Within HSE06+D3(BJ)//r2SCAN+rVV10, Au_2/β-Si3N4(10-10), NH2 density 4.5 nm⁻², NH density 4.5 nm⁻² (lowest form found, unreacted with the surface) (remark: the same calculation in r2SCAN+rVV10 missed its lab check; may include a change of the surface itself) is found to have an energy gain per atom on clustering of isolated adatoms (positive if clustering is favorable) of 1.29 eV, an adatom detachment energy (one atom, final state an isolated adatom) of 2.59 eV and a per-atom atomization energy of the supported cluster, to free atoms and the bare surface of 2.45 eV.
a 5-atom Mg nanocluster on Ru(0001) with O occupying 25% of the hcp hollows in a (2×2) superstructure (lowest form found, unreacted with the surface) was studied in DFT-PBEsol (remark: the same calculation in r2SCAN+rVV10 missed its lab check; a much lower form may have been missed; a larger cell may hold a lower, longer shape; rests on an intact structure that is metastable against reacting with the surface), where its energy gain per atom on clustering of isolated adatoms (positive if clustering is favorable) equals -0.06 eV, its adatom detachment energy (one atom, final state an isolated adatom) equals -0.09 eV, its per-atom energy with the bulk metal as zero equals -0.59 eV, its per-atom atomization energy of the supported cluster, to free atoms and the bare surface equals 2.30 eV and its energy cost of dividing into two surface-bound clusters with 3 and 2 atoms equals -0.23 eV.
a 4-atom cobalt cluster adsorbed on the α-cristobalite SiO2(101) surface bearing 2.4 trimethylsiloxy and 2.4 OH groups per nm² (lowest form found, unreacted with the surface) was studied in HSE06+D3(BJ)//r2SCAN+rVV10 (remark: the same calculation in r2SCAN+rVV10 missed its lab check; may include a change of the surface itself; an atom lies within the surface; rests on an intact structure that is metastable against reacting with the surface; the program warned about an electronic state), where its energy gain per atom on clustering of isolated adatoms (positive if clustering is favorable) equals 0.91 eV, its per-atom atomization energy of the supported cluster, to free atoms and the bare surface equals 1.50 eV and its energy cost of dividing into two surface-bound clusters with 2 and 2 atoms equals 1.08 eV.
Within HSE06+D3(BJ)//r2SCAN+rVV10, W_4 supported on hydroxylated α-Al2O3 (0001) with 15.3 bridging OH/nm² (lowest form found, unreacted with the surface) (remark: the same calculation in r2SCAN+rVV10 missed its lab check; may include a change of the surface itself; the intact adatom is only metastable; rests on an intact structure that is metastable against reacting with the surface) is found to have an energy gain per atom on clustering of isolated adatoms (positive if clustering is favorable) of 2.85 eV.